DFT results

When an unsupported 8-cation-layer (110) slab cleaved from ferroelectric o-HfO2 (Pca21) (polarization along c, fluorine substituted for oxygen 2:1 on both surfaces, 1 O replaced per surface per 36 Å² cell) is calculated with r2SCAN+rVV10 (remark: not checked against measurements), the polar displacement in the film's middle as a share of the bulk's (along the bulk's direction) is 91 %, the polar displacement of the cations relative to the anions in the film's middle (in-plane magnitude) is 0.260 Å and the polar displacement of the cations relative to the anions in the film's middle (out-of-plane magnitude) is 0.000 Å.

We ran r2SCAN+rVV10 on an unsupported 6-cation-layer (001) slab cleaved from ferroelectric o-ZrO2 (Pca21) (polar c axis, 27 Å² surface cell with 4 H2O adsorbed per face and 1 H⁺ moved from the P+ face to the P− face) (remark: not checked against measurements) and found that its polar displacement in the film's middle as a share of the bulk's (along the bulk's direction) is 108 %, its polar displacement of the cations relative to the anions in the film's middle (in-plane magnitude) is 0.005 Å and its polar displacement of the cations relative to the anions in the film's middle (toward the positive face) is 0.314 Å.

When an unsupported 8-cation-layer (110) slab cleaved from ferroelectric o-Hf0.5Zr0.5O2 (Pca21) (polar axis c, Hf and Zr in alternate planes, in-plane lattice relaxed, with areas as cut, bare) is calculated with r2SCAN+rVV10 (remark: not checked against measurements), the polar displacement in the film's middle as a share of the bulk's (along the bulk's direction) is 95 %, the polar displacement of the cations relative to the anions in the film's middle (in-plane magnitude) is 0.275 Å and the polar displacement of the cations relative to the anions in the film's middle (out-of-plane magnitude) is 0.000 Å.